Formula & Symmetry & Case & Method & Remark & Result \\
\hline
4H-SiC slab with SiO2-covered polar surfaces & - & C atom (bonded to 3 Si at 1.77 to 1.78 Å; 2.1 Å from the defect's centre; 5.7 Å into the 4H-SiC from the interface at the C face (000-1) of 4H-SiC) (the lower in binding energy of 2 such) at a Si vacancy (charge -3; spin moment 1 μB; 6.4 Å into the 4H-SiC from the interface at the C face (000-1) of 4H-SiC) in a stack & HSE06 ΔSCF & atoms' shifts narrowly missed their lab check; one small model of the interface; the mean of any spin-split line & C 1s CLS vs. the same atom with the defect absent -3.10 eV \\
three-coordinated Si defect (2 × Si, 1 × O neighbors) near the interface of Si(001) with HfSiO4 & - & 0.6 Å into the Si from interface 2, the lower (001) face of Si against HfSiO4, total charge 0, reaction: Si• + H2 → Si-H + H & LC-ωPBE & one path at one site in one model; the same calculation in HSE06 missed its lab check & ΔE_rxn (separated reactants → separated products) 0.92 eV \\
OH-terminated α-Al2O3(0001) with 15.3 bridging OH nm⁻² & - & band of the O-H stretch of hydrogen-bonded OH bonded to two Al (the higher in wavenumber of 2 such; one mode per cell) at the reacting site before the step O-SiMe3* + ZnEt2 → O-ZnEt* + SiMe3Et (earlier: SiMe3(NMe2) binds at O-H and loses NMe2 as HNMe2), simulation cell of 1.4 nm² & PBEsol & - & bond length averaged over the stretching bonds 0.971 Å \\
A-type La2O3 & - & Hf substituting for La complexed with Si substituting for La, charge +2, atom: Hf with 6 O at 2.08 to 2.18 Å, part of the defect & r2SCAN ΔSCF & such values missed their lab check, which had only other elements; the frozen core may make Hf's shifts 10 to 20% too large & Hf 4f core-level shift with respect to Hf_La in the +1 charge state 0.14 eV; initial-state contribution to the Hf 4f core-level shift relative to substitutional Hf on the La site in charge state +1 0.11 eV; final-state screening term in ΔEB(Hf 4f) relative to Hf_La(q = +1) 0.03 eV \\
MoOCl4* → MoCl4* + O* on Cl-precovered, Si-terminated tetragonal MoSi2(112) (6.5 Cl/nm²) & - & A = 1.24 nm² & RPBE//rev-vdW-DF2 & the surface itself rearranges; the layer rearranges into a higher form than its reference, and a lower one may exist; an adsorbed state may be short-lived; may include a further rebuilding of the surface; the barrier may be far too high, as the top wasn't joined to the reactant; no saddle, as the path falls straight to the products; the reactant is unbound in this method, so this means little & energy barrier of the proposed pathway from the adsorbed reactant 1.94 eV \\
Hf0.25Zr0.75O2:Mg (6.25 cat%) in the monoclinic P21/c phase with compensating V_O on 3.12% of sites & - & zero pressure, one Zr23Hf7Mg2O62 SQS & r2SCAN+rVV10 & - & effective coordination number of oxygen 3.4; average bond distance of O to its bonded neighbors 2.131 Å \\
Y on Mo's site in amorphous MoN & - & mean over sites & PBEsol on r2SCAN geometries & not checked against measurements; a learned potential made the glass; the glass settled further at some sites & substitution energy relative to bulk Y and bulk Mo -1.02 eV \\
α-AlF3 & R-3c, rhombohedral & Mn interstitial & HSE06 & - & shortest Mn–F bond length, q = +2 2.07 Å; shortest Mn–F bond length, q = +1 2.12 Å \\
protonolysis reaction WBr5(g) + CH3OH(g) → W(CH3O)Br4(g) + HBr(g) & - & - & ωB97X-D3(BJ) & - & molar reaction entropy ΔrS at T = 298 K and p = 1 bar -8.9 J/(mol K); ZPE correction to ΔH_rxn -10.3 kJ mol⁻¹ \\
amorphous SiO2 surface with 4.1 OH groups per square nanometer & - & reaction O-H* + O-Ti(C5Me5)(OMe)2* → (O)2Ti(C5Me5)(OMe)* + MeOH (later ligand exchange; following O-H* + Ti(C5Me5)(OMe)3 → O-Ti(C5Me5)(OMe)2* + MeOH; the grafted Ti is bonded to one O of the surface), simulation cell of area 1.45 nm² & RPBE//r2SCAN+rVV10 & not checked against measurements; may be largely strain; one patch of a glass that a learned potential made & reaction energy to the separated products 0.37 eV; ΔE_rxn to the adsorbed products, prior to product desorption 1.17 eV; gaseous product desorption energy -0.80 eV \\
amorphous multicomponent oxide with In, Ga and Zn cations in a mole ratio of 1:3:2 & - & O atom (bonded to 1 Ga and 2 Zn; 3.07 Å from the defect) at interstitial H (charge +1; as a hydroxyl; nearest metals Ga at 2.3 Å, Zn at 2.4 Å, Zn at 2.4 Å, Ga at 2.7 Å and Zn at 2.7 Å) & r2SCAN & not checked against measurements; a learned potential made the glass; without the cell's charged background, about 0.2 eV higher per unit of positive charge; with the core hole its sign may differ & initial-state ΔBE(O 1s) vs. the O mean in the defect-free film -0.41 eV; initial-state ΔBE(O 1s) vs. the same atom without the defect 0.23 eV \\
step Ru(acac)3* → Ru(acac)2* + acac* on the (0001) face of ruthenium precovered by 3.1 C2H5 adsorbates per nm² & - & 1.59 nm² cell, acac: acetylacetonate & rev-vdW-DF2 & this method missed its lab check on clean surfaces' barriers; a lower path may have been missed; any barrier to entering the layer is left out; only an estimate, as no saddle converged & ETS − E(gas-phase reactant) -1.22 eV \\
gaseous BMe2(CH2SiMe3) & - & name: dimethyl(trimethylsilylmethyl)borane & ωB97M-V without VV10//ωB97X-D3(BJ) & not checked against measurements & α_iso (static, electronic) 17.1 Å^3 \\
the reaction SiH3N(CH3)2* → N(CH3)2* + SiH3* on Si-terminated TaSi2(10-12) precovered with 15.7 F per nm² & - & 1.53 nm² cell & harmonic transition-state theory on optB88-vdW//rev-vdW-DF2 & the same calculation in rev-vdW-DF2 missed its lab check on clean surfaces' barriers; the layer has a lower arrangement that the search missed; the barrier may be too high, as the path starts above the reactants' lowest state; the surface itself rearranges; counts from the reactant's rearranged layer; the top may be too high, as its layer is in a higher form than the reactant's; the search may have missed a lower arrangement of the layer; may include a further rebuilding of the surface; only an estimate, as no saddle converged; may be too fast, as any rise to the separated fragments isn't counted & log10 of the probability of reaction per impinging gas molecule at 300 °C, provided the layer does not block it -16.0 \\
bulk solid CuCl & F-43m & etch reaction CuCl(s) + N2H4(g) → CuCl(N2H4)(g) & HSE06-D3(BJ)//r2SCAN+rVV10 & only r2SCAN+rVV10 has a lab check's verdict & total reaction energy per atom removed 0.81 eV \\
unimolecular decomposition of GeF4(NH3)(g) to GeF3(NH3)(g) and F(g) & - & - & CCSD(T)//ωB97X-D3(BJ) & not checked against measurements & ΔE_diss(0 K) 5.52 eV \\
free-standing (100) slab of antipolar orthorhombic (Pbca) ZrO2 with 6 cation layers & - & indexed with a = 10.1 Å, b = 5.3 Å, c = 5.1 Å, coverage of 4 H2O per 27 Å² on each surface & r2SCAN on r2SCAN+rVV10 geometries & the same calculation in r2SCAN+rVV10 missed its lab check; the bare film is only metastable & mean H2O uptake energy per molecule, relative to the adsorbate-free film (negative if downhill) -1.158 eV \\
gas-phase reaction MoOF4 + Si(OSiH3)3 → MoF4 + Si(O)(OSiH3)3 & - & second reactant: a molecular model of an E′ centre, which is a threefold Si with an unpaired electron; surface modeled: silica & CCSD(T)//ωB97X-D3(BJ) & not checked against measurements; the pair has a much lower bound form, so the molecule may stay on the site instead & ΔH of reaction at 298 K 92.3 kJ mol⁻¹ \\
amorphous In-Ga-Zn oxide (In:Ga:Zn = 2:1:2) & - & Zn atom (bonded to 4 O; 2.38 Å from the defect) at two interstitial H from a split H2 (charge 0; as one H on metal and a hydroxyl; the metals nearest to either H are In at 1.9 Å, Zn at 2.4 Å, Zn at 2.4 Å, Zn at 2.5 Å and Zn at 2.5 Å) & LAK on r2SCAN geometries & such values missed their lab check; a learned potential made the glass & ⁶⁷Zn quadrupole coupling constant (C_Q) 31.1 MHz \\
zinc-blende ZnS & F-43m & Sn on S's site & r2SCAN with HSE06 band edges & - & zero-phonon transition energy for electron capture by the q = +1 defect 1.75 eV; reorganisation energy λ for electron capture by a centre of charge +1 0.47 eV; average phonon energy for electron capture in charge state +1 25 meV; lower-bound estimate of the Huang–Rhys parameter S for electron trapping in charge state +1 18.3; classical barrier for nonradiative electron capture in the +1 charge state 0.89 eV; emission FWHM at 300 K for electron capture in charge state +1 0.38 eV \\
W segregant at the N-terminated Cu(111)/TiN(111) coincidence interface & - & one solute atom per 0.66 nm², with TiN strained -2.4% and -2.4% to fit a 4:3 surface-cell match at 30° rotation & RPBE & not checked against measurements; an idealized interface, with no sites tried inside the TiN; the two sides sheared, so it depends on the coverage & solute segregation energy to the lowest-energy site from a substitutional site in bulk Cu (negative if bound) -1.97 eV \\
MgO & - & N substituting for O complexed with Na substituting for Mg, charge +4, Cs symmetry, local vibrational mode: the 2nd highest of 3 & HSE06 at r2SCAN's lattice & its lab check passed, but had no case like this & harmonic wavenumber 899 cm^-1 \\
gaseous Si(nPr)F3 & - & name: trifluoro(propyl)silane & binary-encounter-Bethe (BEB) theory on G0W0 levels//ωB97X-D3(BJ) & not checked against measurements & electron-impact total ionization cross section (TICS) at 15 eV 0.604 Å²; electron-impact total ionization cross section (TICS) at 20 eV 3.05 Å²; electron-impact total ionization cross section (TICS) at 30 eV 7.68 Å²; electron-impact total ionization cross section (TICS) at 50 eV 12.1 Å²; electron-impact total ionization cross section (TICS) at 70 eV 13.5 Å²; electron-impact total ionization cross section (TICS) at 100 eV 13.7 Å² \\
a shorted capacitor of wurtzite Al0.67Sc0.33N (0001) between W(110) electrodes & - & 8 cation planes thick, ordered alloy with zigzag chains of the rarer cation, bcc W strained to fit the film, abrupt single-domain model, with 1 N added for each outermost cation at its top interface, polarized away from the top interface & LDA on r2SCAN+rVV10 geometries & not checked against measurements; an electrode reconstructed; includes any change in the interface's reconstruction & uncorrected E_form relative to the stoichiometric interface, with the nitrogen chemical potential set by N2 at 0 K -0.81 eV per N added \\